CrWPt<sub>6</sub> (P-6m2) by PBEsol (remark: doubtful: two programs disagree under PBEsol) -> heat of formation -0.22 eV/atom
Cd7HgSeTe7 (Pmm2) by Stillinger-Weber (force field) -> cell volume per atom 33.2 Å³/atom